First-principles data

transition-state theory on optB88-vdW//r2SCAN+rVV10 gives the reaction MoCl5 → MoCl4* + Cl* at a full inhibitor layer of CF3C2H4SH (bound by CF3C2H4SH → C3H4SF3* + ½ H2; 5.6 per nm²), less one molecule per cell, on clean (100)-oriented TiN surface (cell footprint 1.78 nm², gas pressure set to 10 Pa) (remark: not checked against measurements; its electronic state is in doubt; with estimated vibrations) an Arrhenius E_a of the reaction from the adsorbed state at 400 °C of 1.38 eV, a log10 of the surface reaction rate constant relative to the adsorbed state, k in s⁻¹, T = 400 °C of 0.4 and a log₁₀ of the forward reaction rate per surface site (s⁻¹) at 400 °C, back reaction ignored of -8.7.

transition-state theory on r2SCAN+rVV10 gives the reaction HfCp(OMe)3 → Hf(C5H5)(OMe)2* + OMe* (HfCp(OMe)3 = (cyclopentadienyl)trimethoxohafnium) at a full inhibitor layer of butanethiol (bound by BuSH → C4H9S* + ½ H2; 6.1 per nm²), less one molecule per cell, on bare W(110) (1.48 nm² cell, gas at 10 Pa) (remark: not checked against measurements; from a constrained structure, not a true saddle; the final products' energy is unknown; the inhibitors move aside, over an unknown barrier; the reference layer relaxed to a lower form; with estimated vibrations) a base-10 logarithm of the per-site net rate in s⁻¹ at 150 °C, assuming no competing reactions of -42.7, a base-10 logarithm of the per-site net rate in s⁻¹ at 250 °C, assuming no competing reactions of -35.7 and a base-10 logarithm of the per-site net rate in s⁻¹ at 350 °C, assuming no competing reactions of -31.0.

transition-state theory on HSE06-D3(BJ)//r2SCAN+rVV10 gives the reaction O-H* + MoF6 → O-MoF5* + HF (with that O pulled off the surface) on hydroxylated m-HfO2(-111) (2.3 terminal OH/nm², 2.3 bridging OH/nm²) (cell footprint 1.31 nm², gas pressure set to 10 Pa) (remark: r2SCAN+rVV10 missed its lab check on sticking probabilities; a lower path may exist; includes a rearrangement of the surface; the adsorbed and transition states count from slightly different forms of the surface; the adsorbed molecule has a nearly broken bond; with estimated vibrations) an Arrhenius E_a of the reaction from the adsorbed state at 250 °C of 0.60 eV and a log10 of the surface reaction rate constant relative to the adsorbed state, k in s⁻¹, T = 250 °C of 7.4.

transition-state theory on r2SCAN+rVV10 gives the reaction Ta(NtBu)(NMe2)3 → Ta(NtBu)(NMe2)2* + NMe2* (Ta(NtBu)(NMe2)3 = (tert-butylimido)tris(dimethylamido)tantalum) at a full inhibitor layer of butanethiol (bound by BuSH → C4H9S* + ½ H2; 5.7 per nm²) on clean Ru(0001) surface (cell footprint 1.57 nm², gas pressure set to 10 Pa) (remark: not checked against measurements; a surface atom is drawn up, over an unknown barrier; from a constrained structure, not a true saddle; the final products' energy is unknown; with estimated vibrations) a base-10 logarithm of the per-site net rate in s⁻¹ at 150 °C, assuming no competing reactions of -83.5, a base-10 logarithm of the per-site net rate in s⁻¹ at 250 °C, assuming no competing reactions of -68.8 and a base-10 logarithm of the per-site net rate in s⁻¹ at 350 °C, assuming no competing reactions of -58.8.

transition-state theory on optB88-vdW//r2SCAN+rVV10 predicts that the reaction Ru(PhEt)(Et-chd) → Ru(PhEt)* + Et-chd (Ru(PhEt)(Et-chd) = (1-ethyl-1,4-cyclohexadiene)(ethylbenzene)ruthenium) on Si(100)-(2×1):Cl with one Cl per dimer atom (cell footprint 1.18 nm², gas pressure set to 10 Pa) (remark: r2SCAN+rVV10 missed its lab check on sticking probabilities; a lower path may exist; a spin crossing wasn't calculated; an electron probably moves on adsorption; crowded by its periodic images) has an Arrhenius E_a of the reaction from the adsorbed state at 250 °C of 1.99 eV and a log10 of the surface reaction rate constant relative to the adsorbed state, k in s⁻¹, T = 250 °C of -5.3.

transition-state theory on optB88-vdW//r2SCAN+rVV10 predicts that the reaction C3H9OSi* + H2 → C3H10OSi + H* at a full inhibitor layer of (dimethylamino)trimethylsilane (bound by SiMe3(NMe2) + H* → SiC3H9* + C2H7N; 2.5 per nm²) on Ru(0001) surface covered by disordered RuO2 with 3.8 OH/nm² (Ru native-oxide model) (cell footprint 1.57 nm², gas pressure set to 10 Pa) (remark: r2SCAN+rVV10 missed its lab check on layers' densities and losses; an unconfirmed saddle; its electronic state is in doubt; one patch of a glass that a learned potential made; the loss may only thin the layer; the saddle covers only part of the step; the top comes before the co-reactant splits; with estimated vibrations) has a base-10 logarithm of the per-site net rate in s⁻¹ at 150 °C, assuming no competing reactions of -3.3, a base-10 logarithm of the per-site net rate in s⁻¹ at 250 °C, assuming no competing reactions of -1.0, a base-10 logarithm of the per-site net rate in s⁻¹ at 350 °C, assuming no competing reactions of 0.3 and a base-10 logarithm of the per-site net rate in s⁻¹ at 450 °C, assuming no competing reactions of 1.1.

r2SCAN+rVV10 predicts that bis(ethylcyclopentadienyl)ruthenium adsorbed on a full inhibitor layer of octylphosphonic acid (bound by OctPO3H2 + OH* → PC8H18O3* + H2O; 4.1 per nm²) on a-SiO2 (4.1 OH/nm²) (1.45 nm² supercell) (remark: one patch of a glass that a learned potential made; the slab has a lower form) has a smallest adsorbate–inhibitor H–H separation of 2.22 Å, a z-position of the precursor Ru relative to the top heavy atom of the undisturbed layer of 1.4 Å and a Bader net charge of the adsorbate of 0.01 e.

transition-state theory on r2SCAN+rVV10 gives the reaction Ru(tmm)(CO)3 → Ru(tmm)(CO)2* + CO* (Ru(tmm)(CO)3 = tricarbonyl(trimethylenemethane)ruthenium) at a full inhibitor layer of benzotriazole (bound by benzotriazole → C6H4N3* + ½ H2; 4.7 per nm²), less one molecule per cell, on clean Cu(111) surface (cell footprint 1.48 nm², gas pressure set to 10 Pa) (remark: not checked against measurements; the inhibitors move aside, over an unknown barrier; with estimated vibrations) a log10 of the forward prefactor in s⁻¹ at 250 °C, with the adsorbed state as the initial state of 12.6 and a log10 of the surface reaction rate constant relative to the adsorbed state, k in s⁻¹, T = 250 °C of -4.2.

HSE06-D3(BJ)//r2SCAN+rVV10 predicts that the reaction O-H* + MoO2Cl2 → O-MoOCl2(OH)* on Si0.5Ge0.5(100) carrying OH on the Si and H on the Ge of each dimer, alternately on either side of the row (1.22 nm² supercell) (remark: r2SCAN+rVV10 missed its lab check on barriers; a lower, reacted state exists; its electronic state is in doubt; one random arrangement of the alloy) has a barrier height measured from the adsorbed state of 1.22 eV.

rev-vdW-DF2//r2SCAN+rVV10 gives the reaction C4H9S* + H2 → BuSH + H* at a full inhibitor layer of butanethiol (bound by BuSH → C4H9S* + ½ H2; 6.1 per nm²) on clean Co(0001) surface (1.47 nm² supercell) (remark: r2SCAN+rVV10 missed its lab check on layers' densities and losses) a ΔE_r for forming the adsorbed products from the non-interacting reactants of 0.50 eV, a reaction energy between isolated reactants and isolated products of 1.60 eV and a ΔE_des (gaseous product) of 1.11 eV.

transition-state theory on HSE06-D3(BJ)//r2SCAN+rVV10 predicts that the reaction O-H* + Hf(NMe2)4 → O-Hf(NMe2)3* + HNMe2 (Hf(NMe2)4 = tetrakis(dimethylamido)hafnium) at a full inhibitor layer of aniline (bound by aniline + OH* → C6H6N* + H2O; 4.9 per nm²), less one molecule per cell, on hydroxylated wurtzite ZnO(0001), with 5.6 bridging OH per nm² (1.44 nm² cell, gas at 10 Pa) (remark: not checked against measurements; from a constrained structure, not a true saddle; its electronic state is in doubt; the polar slab has an unscreened field; with estimated vibrations) has a log10 of the surface reaction rate constant relative to the adsorbed state, k in s⁻¹, T = 250 °C of -30.8.

transition-state theory on HSE06-D3(BJ)//r2SCAN+rVV10 predicts that bis(ethylcyclopentadienyl)ruthenium adsorbed on a full inhibitor layer of (3-aminopropyl)triethoxysilane (bound by APTES → SiC9H22NO3* + H*; 1.7 per nm²), less one molecule per cell, on a-Si3N4 with an areal density of 4.3 per nm² for NH2 and 4.3 per nm² for NH (1.16 nm² supercell) (remark: not checked against measurements; one patch of a glass that a learned potential made; the slab has a lower form; with estimated vibrations) has an Arrhenius parameter E_a of molecular desorption at 250 °C of 1.14 eV, a log10 of the molecular desorption rate constant in s⁻¹ at 150 °C of 4.6, a log10 of the molecular desorption rate constant in s⁻¹ at 250 °C of 7.2 and a log10 of the molecular desorption rate constant in s⁻¹ at 350 °C of 9.0.

transition-state theory on optB88-vdW//r2SCAN+rVV10 gives the reaction Ru(EtCp)2 → C14H17Ru* + H* (by C-H scission; Ru(EtCp)2 = bis(ethylcyclopentadienyl)ruthenium) on clean Rh(111) surface (cell footprint 0.99 nm², gas pressure set to 10 Pa) (remark: r2SCAN+rVV10 missed its lab check on sticking probabilities; a higher saddle may lie on the way; crowded by its periodic images; its electronic state is in doubt; r2SCAN+rVV10's magnetism here may be an artefact; with estimated vibrations) a decadic logarithm of the reverse reaction rate constant, k in s⁻¹, at 250 °C of 3.1 and a log10 of the reactive sticking coefficient at 250 °C of 0.0.

rev-vdW-DF2//r2SCAN+rVV10 predicts that the reaction Mo(PhEt)2 → Mo(PhEt)* + PhEt (Mo(PhEt)2 = bis(ethylbenzene)molybdenum) on amorphous InGaZnO4 with 6.9 OH per nm² (1.16 nm² cell) (remark: r2SCAN+rVV10 missed its lab check on barriers; a lower path may exist; an electron probably moves on adsorption; crowded by its periodic images; one patch of a glass that a learned potential made; the slab has a lower form) has a barrier height measured from the adsorbed state of 1.52 eV.

transition-state theory on r2SCAN+rVV10 gives the reaction MoF6 → MoF5* + F* at a full inhibitor layer of acetylacetone (enol) (bound by Hacac → C5H7O2* + ½ H2; 3.3 per nm²) on clean Mo(110) surface (cell footprint 1.54 nm², gas pressure set to 10 Pa) (remark: not checked against measurements; a product has no bond to the surface, and might desorb; each molecule is taken to wait as the bound ion; the adsorbed precursor is ionized, so this holds only at about one per cell; the product can fall back, so it assumes a further step that takes 1 s; with estimated vibrations) a base-10 logarithm of the per-site net rate in s⁻¹ at 250 °C, assuming no competing reactions of -3.3, a base-10 logarithm of the per-site net rate in s⁻¹ at 400 °C, assuming no competing reactions of -0.7 and a base-10 logarithm of the per-site net rate in s⁻¹ at 550 °C, assuming no competing reactions of -2.3.

transition-state theory on r2SCAN+rVV10 gives methoxo(methyl)bis(methylcyclopentadienyl)hafnium adsorbed on amorphous Al2O3 with 7.2 F per nm² (2.22 nm² cell) (remark: not checked against measurements; one patch of a glass that a learned potential made; the slab has a lower form) an Arrhenius parameter E_a of molecular desorption at 250 °C of 2.06 eV, a log10 A (s⁻¹), molecular desorption, 250 °C of 20.6, a log10 of the molecular desorption rate constant in s⁻¹ at 150 °C of -4.0, a log10 of the molecular desorption rate constant in s⁻¹ at 250 °C of 0.7, a log10 of the molecular desorption rate constant in s⁻¹ at 350 °C of 3.9 and a log10 of the molecular desorption rate constant in s⁻¹ at 450 °C of 6.2.

transition-state theory on rev-vdW-DF2//r2SCAN+rVV10 gives HfCl4 adsorbed on a full inhibitor layer of 3-hexyne (bound by hexyne + H* → C6H11*; 2.8 per nm²) on native oxide of Co metal (wurtzite CoO(0001) model, 5.7 bridging OH groups per nm²) (cell footprint 1.40 nm², gas pressure set to 10 Pa) (remark: not checked against measurements; this method nearly closes the oxide's gap; with estimated vibrations) a log10(equilibrium coverage) of the molecularly adsorbed species at 250 °C, as a fraction of sites and with reactions neglected of -10.5.